Simulation summary

hybrid DFT (HSE06) run on oxygen vacancy near the a-La2O3/a-SiO2 interface, layer: amorphous SiO2, distance from interface 1: 4.4 Å, bonded atoms: 2 Si (remark: one site in one model; includes a wider rearrangement of the stack; not converged with the cell's size; an unsure charge correction; this method missed its lab check) finished: +2/+1 CTL referenced to the VBM of amorphous La2O3 = 2.10 eV, E_CBM(a-La2O3) − ε(+2/+1) = 2.62 eV, +2/+1 CTL referenced to the VBM of amorphous SiO2 = 4.11 eV, E_CBM(a-SiO2) − ε(+2/+1) = 3.36 eV, +1/0 CTL referenced to the VBM of amorphous La2O3 = 2.46 eV, E_CBM(a-La2O3) − ε(+1/0) = 2.27 eV
HISS run on H_i near the a-La2O3/a-HfO2 interface, on the a-La2O3 side, 0.7 Å from interface 1, bonds: 1 O at charge +1, 1 Hf and 2 La at charge -1 (remark: one site in one model; a metastable level in HSE06; its depth differs with its charge; the same calculation in HSE06 missed its lab check) finished: +1/0 CTL referenced to the VBM of amorphous La2O3 = 5.21 eV